DFT results

MACE-MPA-0 (machine-learned potential) gives ordered AlP0.25As0.5Sb0.25 [Pm] a ΔHf of -0.41 eV per atom.
WC gives Ni2AuInSb [P3m1] (on the lattice of Ni2CuInSb) a DOS within ~0.2 eV of EF of 0.395 states/eV per atom.
LDA gives ordered BaHf0.5Ti0.5O3 [Fm-3m] (remark: doubtful: the cells may differ in a second way, such as a distortion that only some of them made, so their differences needn't come from the stated change) a volume per atom of 13.1 A^3/atom.
PBEsol gives HfNbZr2O8 [I-42m] a density of 7.398 g/cm³, an average nearest-neighbour interatomic distance of 2.033 Å, a lattice parameter along the a axis of 5.045 Å, a c lattice constant of 10.26 Å and a mean Nb-site bond distance (CN = 4) of 1.972 Å.
PBEsol predicts that GaAl2AsSb2 [Cm] has a bulk modulus of 58 GPa.
vdW-DF-cx predicts that BeZn4Te5 [I-4m2] has a harmonic average of the effective mass of holes over crystal directions of 0.207 m_e.
PBE+D3(BJ) predicts that hexagonal gallium(II) sulfide has a bulk modulus of 35 GPa. When GaS (P63/mmc) is measured, the bulk modulus is 37 GPa.
PBE gives a 2D slab of BiSbI6 (+2% uniaxial strain along a shortest lattice vector) an average nearest-neighbour interatomic distance of 3.070 Å, an out-of-plane distance between the outermost atoms of 3.609 Å, a d_min(I–first shell) of 3.059 Å, a first-shell I bond distance (max.) of 3.125 Å and an in-plane transverse strain of -0.655 %.
PET-OMat-S (machine-learned potential) gives MnCo6Ni5 [P3m1] a bulk modulus of 161 GPa.
PBEsol predicts that TiCoBi [F-43m] has a harmonic average of the effective mass of holes over crystal directions of 0.672 m_e, a Hill-averaged shear modulus GH of 61.99 GPa, an isotropic Young's modulus in the Voigt–Reuss–Hill (VRH) scheme of 162.1 GPa, a C11 of 251.7 GPa and a C12 of 84.22 GPa.
PBE predicts that ScLuO3 [C2/m] has a ΔHf of -3.53 eV per atom.
LDA gives MgAg2In [Fm-3m] (-3% uniaxial strain along [111]) (remark: doubtful: the k-mesh, or the interpolation on it, may be too coarse) a DOS within ~0.2 eV of EF of 0.215 states/eV per atom and an avg. Fermi velocity vF of 13.58 10⁵ m/s.
r2SCAN+rVV10 gives ScZnInO4 [R3m] (-2.4% uniaxial strain along [11-20]) a volume per atom of 12.4 A^3/atom.
HSEsol predicts that RuNbO4 [Cmmm] (+1.6% uniaxial strain along [100], other dimensions held) has a calculated band gap of 0.00 eV.
PBE+D3(BJ) predicts that Be2AsI [P3m1] has a frequency of the lowest Γ-point optical mode (negative values denote imaginary frequencies) of 52.03 cm-1, an average high-frequency dielectric constant of 6.650, a directionally averaged long-wavelength refractive index of 2.579 and a birefringence (ne − no) of -0.080.
PBE predicts that PbCdTe2 [C2/m] (-0.5% biaxial strain in the (001) plane) has a volume per atom of 31.5 A^3/atom.
PBEsol gives TiSiC2 [P3m1] (+0.8% biaxial strain in the (0001) plane) an energy difference ΔE with respect to the unstrained lattice of 1.454 meV atom⁻¹ and an average in-plane normal stress (+ tensile, − compressive) of 2.734 GPa.
LAK gives MoCo3GeSi3 [R3] (remark: doubtful: the average over energy may be far from the value at the Fermi level itself, and can even change the other way) a DOS within ~0.2 eV of EF of 0.685 states/eV per atom.
PBEsol predicts that TiIn3O6 [R3] (+3.6% uniaxial strain along [11-20]) has a total magnetic moment per atom of 0.04 μB per atom.
LDA gives WNbS4 [P-6m2] a volume per atom of 17.7 A^3/atom.
r2SCAN gives YSc2InN4 [I4/mmm] (on the lattice of YSc2GaN4) an electron effective mass of 0.35 m_e.
PBEsol gives ordered In0.5Al0.5ScO3 [R3] a calculated band gap of 3.52 eV.
HSE06 gives MnSeO4 [Cmcm] (spins alternating (001) planes) (remark: doubtful: the step to a band edge, which was taken from another method's bands, may not hold here) a calculated band gap of 3.42 eV.
LDA predicts that ordered GeS0.5Se0.5 [Pmn2_1] (+1.2% shear strain between [100] and [001]) has an energy difference ΔE with respect to the unstrained lattice of 0.482 meV atom⁻¹ and a shearing stress (τ) of 0.633 GPa.
PBE predicts that Fe2Co3Pt [Cmmm] (-3% biaxial strain in the (001) plane, other dimensions held) has a DOS within ~0.2 eV of EF of 0.866 states/eV per atom, a spin polarization ratio near the Fermi energy of -63.43 %, a maximum atom-resolved spin moment of 2.721 μ_B and an average in-plane normal stress (+ tensile, − compressive) of -14.68 GPa.
MACE-MPA-0 (machine-learned potential) predicts that ordered Ga0.4Al0.6P0.8As0.2 [Imm2] has a ΔHf of -0.52 eV per atom.
LDA gives ordered InAs0.5Sb0.5 [P-4m2] (-2.25% biaxial strain in the (100) plane) a volume per atom of 29.8 A^3/atom.
PBEsol predicts that Nb3Au [Pm-3n] (-3% uniaxial strain along [111], other dimensions held) (remark: doubtful: the average over energy may be far from the value at the Fermi level itself, and can even change the other way) has a DOS within ~0.2 eV of EF of 1.305 states/eV per atom.
HSE06 gives VPbAs2Cl2 [P2/m] (at 0.5 GPa) a maximum atom-resolved spin moment of 1.443 μ_B.
PBEsol gives ordered Sr0.5Ca0.5TiO3 [P4/mmm] a lattice parameter along the a axis of 3.867 Å, a c lattice constant of 7.730 Å, a density of 4.590 g/cm³ and an average nearest-neighbour interatomic distance of 2.086 Å.
PBEsol gives AlCu [R-3m] (-1.2% uniaxial strain along [0001]) an avg. transverse strain εT of 0.372 %.
AM05 gives Co3Au3O8 [R32] (remark: doubtful: it includes the strain energy of another functional's geometry) a ΔHf of -0.31 eV per atom.